Within HSE06, tetragonal AuCu₂GeTe₄ in I-42m (under biaxial strain of +1% in the (001) plane) is found to have a near-Fermi-level density of states (DOS, window half-width ≈ 0.2 eV) of 0.423 states/eV per atom.
Within TASK, tetragonal Y₂CoNi₄Si₃ in P-4m2 (at 2 gigapascals) is found to have a near-Fermi-level density of states (DOS, window half-width ≈ 0.2 eV) of 0.557 states/eV per atom, a DOS spin polarization near EF of -19.83 % and a max. atomic spin moment ms of 2.000 μB.
Within BEEF-vdW, V6OsCo in Pm-3 is found to have a near-Fermi-level density of states (DOS, window half-width ≈ 0.2 eV) of 0.896 states/eV per atom.
CaCoAgSi2 in I-4m2 was studied in WC, where its near-Fermi-level density of states (DOS, window half-width ≈ 0.2 eV) equals 0.699 states/eV per atom, its DOS spin polarization near EF equals -21.02 % and its max. atomic spin moment ms equals 0.787 μB.
trigonal Ni₂PtAl₃ in P3m1 (under biaxial strain of +0.5% in the (10-10) plane) was studied in LDA, where its near-Fermi-level density of states (DOS, window half-width ≈ 0.2 eV) equals 0.504 states/eV per atom.
Within r2SCAN+D3(BJ)-ATM, rhombohedral Hf₅C₄O in R-3m is found to have a near-Fermi-level density of states (DOS, window half-width ≈ 0.2 eV) of 0.262 states/eV per atom.
tetragonal InBi in P4/nmm (under biaxial strain of +0.8% in the (110) plane) was studied in LDA (remark: doubtful: the k-mesh, or the interpolation on it, may be too coarse), where its near-Fermi-level density of states (DOS, window half-width ≈ 0.2 eV) equals 0.259 states/eV per atom and its ⟨vF⟩ equals 6.660 10⁵ m/s.
ε-Ti₂N in P4₂/mnm (under biaxial strain of +1.2% in the (100) plane) was studied in HSE06 (remark: doubtful: the k-mesh, or the interpolation on it, may be too coarse), where its near-Fermi-level density of states (DOS, window half-width ≈ 0.2 eV) equals 0.357 states/eV per atom.
trigonal Ta₂VWN₄ in P3m1 (under biaxial strain of -3.6% in the (0001) plane, other dimensions fixed) was studied in PBEsol, where its near-Fermi-level density of states (DOS, window half-width ≈ 0.2 eV) equals 0.221 states/eV per atom, its energy relative to the unstrained structure equals 76.44 meV atom⁻¹ and its average of the two in-plane principal stresses (tension taken as positive) equals -36.95 GPa.
tetragonal TiPd₂ in I4/mmm was studied in TASK, where its near-Fermi-level density of states (DOS, window half-width ≈ 0.2 eV) equals 0.605 states/eV per atom and its ⟨vF⟩ equals 3.638 10⁵ m/s.
Within TPSS, orthorhombic Y₄PtAl₃ in Pmm2 is found to have a near-Fermi-level density of states (DOS, window half-width ≈ 0.2 eV) of 0.831 states/eV per atom.
hexagonal Mg₂ZnAl in P6₃/mmc was studied in AM05, where its near-Fermi-level density of states (DOS, window half-width ≈ 0.2 eV) equals 0.332 states/eV per atom.
Within PBEsol, trigonal Mg₂TaSe₃ in P-3m1 is found to have a near-Fermi-level density of states (DOS, window half-width ≈ 0.2 eV) of 0.389 states/eV per atom, a G_Hill of 43.84 GPa, a modulus of elasticity (Hill average) of 111.8 GPa, an elastic stiffness coefficient c11 of 139.3 GPa, an elastic stiffness coefficient c12 of 47.19 GPa and an elastic stiffness coefficient c13 of 61.32 GPa.
Within OFR2, Ru7Al in Fm-3m (remark: doubtful) is found to have a near-Fermi-level density of states (DOS, window half-width ≈ 0.2 eV) of 1.151 states/eV per atom.
MnP-type PdSi in Pnma (+0.75% uniaxial strain along [010]) was studied in PBEsol, where its near-Fermi-level density of states (DOS, window half-width ≈ 0.2 eV) equals 0.233 states/eV per atom, its energy relative to the unstrained structure equals 0.231 meV atom⁻¹ and its tension-positive uniaxial stress equals 0.696 GPa.
monoclinic Hg₃Cu₇ in C2/m (+1.5% axial strain in the [001] direction) was studied in PBEsol, where its near-Fermi-level density of states (DOS, window half-width ≈ 0.2 eV) equals 0.275 states/eV per atom and its tension-positive uniaxial stress equals 1.262 GPa.
monoclinic Ta₂NbW₂Mo₄ in C2/m was studied in BLYP, where its near-Fermi-level density of states (DOS, window half-width ≈ 0.2 eV) equals 0.474 states/eV per atom.
orthorhombic Ni₆AgAl₂ in Fmmm (in the Pd₆AgAl₂ lattice) was studied in PBEsol, where its near-Fermi-level density of states (DOS, window half-width ≈ 0.2 eV) equals 1.190 states/eV per atom.
Hf2NbB4 in Immm was studied in WC, where its near-Fermi-level density of states (DOS, window half-width ≈ 0.2 eV) equals 0.347 states/eV per atom.
Within HSE06, orthorhombic RuNi₃Cu₄ in Cmm2 is found to have a near-Fermi-level density of states (DOS, window half-width ≈ 0.2 eV) of 0.259 states/eV per atom, a DOS spin polarization near EF of -12.98 % and a max. atomic spin moment ms of 1.639 μB.
Within PBEsol, SrAs in C2/m (remark: doubtful: the average over energy may be far from the value at the Fermi level itself, and can even change the other way) is found to have a near-Fermi-level density of states (DOS, window half-width ≈ 0.2 eV) of 0.603 states/eV per atom.
trigonal CoAgSn₂ in P-3m1 was studied in PBEsol, where its near-Fermi-level density of states (DOS, window half-width ≈ 0.2 eV) equals 0.646 states/eV per atom and its ⟨vF⟩ equals 5.490 10⁵ m/s.
Within TPSS, trigonal CoNiV₂Sb₄ in P-3m1 is found to have a near-Fermi-level density of states (DOS, window half-width ≈ 0.2 eV) of 0.763 states/eV per atom.
rock-salt CdTe in Fm-3m (+0.75% biaxial strain in the (110) plane) was studied in PBEsol, where its near-Fermi-level density of states (DOS, window half-width ≈ 0.2 eV) equals 0.474 states/eV per atom, its ⟨vF⟩ equals 5.820 10⁵ m/s, its energy relative to the unstrained structure equals 0.618 meV atom⁻¹ and its average of the two in-plane principal stresses (tension taken as positive) equals 0.591 GPa.